With HSE12s, we obtain for Zr4NiSi4 (space group C2/m) a density of states within about 0.2 eV of the Fermi level of 0.442 states/eV per atom.
With PET-OMat-S (machine-learned potential), we obtain for TiW2Mo3Co7 (space group R3m) an energy of formation of -0.08 eV per atom.
With AM05, we obtain for CrPt5P (space group P4/mmm) (spins parallel) a net moment of 0.46 μB per atom.
With r2SCAN, we obtain for MnB4 (space group Immm) a net moment of 0.13 μB per atom.